DFT results

Formula & Symmetry & System & Theory & Remark & Result \\
\hline
GaN & - & W-on-Ga substitution, charge +1, spin 1, about C3v symmetry, nucleus: W with 4 N at 1.98 to 2.03 Å, part of the defect and with the most spin & DD-PBE0 on HSE06 geometries & - & net spin on the atom (in its Voronoi cell) 1.431 electrons \\
monoclinic HfO2 & P21/c & Sr on Hf's site next to W on Hf's site, charge +1, spin 1/2, about C1 symmetry, nucleus: Hf with 7 O at 2.04 to 2.27 Å, 3.89 Å from the atom with the most spin & PBEsol on HSE06 geometries & this charge is never the stable one & net spin on the atom (in its Voronoi cell) 0.007 electrons \\
ordered Hf0.5Zr0.5O2 & Pc, No. 7 & H interstitial defect next to a Ti-on-Hf substitution, polar orthorhombic phase, Hf and Zr in alternate (001) planes, charge -2, spin 1/2, about C1 symmetry, nucleus: Zr with 7 O at 2.05 to 2.25 Å, 3.42 Å from the atom with the most spin & PBEsol on HSE06 geometries & - & net spin on the atom (in its Voronoi cell) 0.008 electrons \\
3C-SiC & - & Sc-on-Si substitution, 3C polytype, charge 0, spin 1/2, about C3v symmetry, nucleus: Sc with 4 C at 2.10 to 2.17 Å, part of the defect, 2.17 Å from the atom with the most spin & PBEsol on HSE06 geometries & - & net spin on the atom (in its Voronoi cell) 0.104 electrons \\
GaAs & - & vanadium-on-Ga substitution, charge -1, spin 3/2, about C3v symmetry, nucleus: Ga with 4 As at 2.42 to 2.46 Å, 4.15 Å from the atom with the most spin, mean of 3 alike & r²SCAN on HSE06 geometries & - & net spin on the atom (in its Voronoi cell) 0.028 electrons \\
rutile SnO2 & - & Sn vacancy next to a Sb-on-Sn substitution, charge -2, spin 1/2, about C1 symmetry, nucleus: Sn with 6 O at 1.93 to 2.12 Å, 2.09 Å from the atom with the most spin & PBEsol on HSE06 geometries & not fully relaxed & net spin on the atom (in its Voronoi cell) -0.006 electrons \\
Si & - & Cr interstitial defect next to a substitutional Zn atom, charge -1, spin 5/2, about C3v symmetry, nucleus: Si with 4 Si at 2.36 Å, 4.59 Å from the atom with the most spin, mean of 3 alike & r²SCAN on HSE06 geometries & - & net spin on the atom (in its Voronoi cell) 0.009 electrons \\
monoclinic ZrO2 & P21/c, No. 14 & W-on-Zr substitution, charge +1, spin 1/2, about C1 symmetry, nucleus: Zr with 7 O at 2.05 to 2.27 Å, 3.44 Å from the atom with the most spin & r²SCAN on HSE06 geometries & - & net spin on the atom (in its Voronoi cell) 0.009 electrons \\
diamond-cubic Ge & Fd-3m & S on Ge's site next to a vacancy of Ge, at the measured lattice, charge -1, spin 1/2, about Cs symmetry, nucleus: Ge with 4 Ge at 2.45 to 2.49 Å, 4.33 Å from the atom with the most spin, mean of 2 alike & DFT-HSE06 & probably depends on the cell's size; sensitive to the k-mesh & net spin on the atom (in its Voronoi cell) 0.037 electrons; net s spin on the atom (in its PAW sphere) 0.003 electrons; net p spin on the atom (in its PAW sphere) 0.019 electrons; net d spin on the atom (in its PAW sphere) 0.001 electrons \\
HfSiO4 & I41/amd & F on O's site next to P on Si's site, charge +1, spin 1/2, about Cs symmetry, nucleus: Hf with 7 O at 2.09 to 2.26 Å and 1 F at 2.22 Å, 3.52 Å from the atom with the most spin & DFT-HSE06 & this charge is never the stable one & net spin on the atom (in its Voronoi cell) 0.011 electrons; net p spin on the atom (in its PAW sphere) 0.001 electrons; net d spin on the atom (in its PAW sphere) 0.010 electrons \\
ZnO & - & Tc-on-Zn substitution, charge +1, spin 2, about Cs symmetry, nucleus: Tc with 5 O at 2.05 to 2.19 Å, part of the defect and with the most spin & DFT-HSE06 & - & net spin on the atom (in its Voronoi cell) 3.255 electrons; net s spin on the atom (in its PAW sphere) 0.016 electrons; net p spin on the atom (in its PAW sphere) 0.027 electrons; net d spin on the atom (in its PAW sphere) 2.915 electrons; net f spin on the atom (in its PAW sphere) 0.002 electrons \\
GaP & - & S-on-P substitution next to a S-on-P substitution, charge +1, spin 1/2, about C2v symmetry, nucleus: Ga with 2 P at 2.39 to 2.40 Å and 2 S at 2.53 Å, with the most spin & r²SCAN on HSE06 geometries & this charge is never the stable one & net spin on the atom (in its Voronoi cell) 0.305 electrons \\